First-principles data

## PtNi2Si6 (C2/c)
DFT (r2SCAN) results
formation energy from the elements: -0.36 eV/atom

## Na5CuP2 (P63/mmc)
DFT (r2SCAN) results
formation energy from the elements: -0.46 eV/atom